Computed values

* B2NP [R3m], (11-20) facet, 8.7 Å film: HSE06@PBE calculated direct band gap 1.894 eV